BaSrPd₂ in Pmc2₁, No. 26 by DFT (r2SCAN) => computed band gap 0.00 eV
Sr₂MgBiSb in Cmc2₁, No. 36 by hybrid DFT (HSE06) => computed band gap 1.30 eV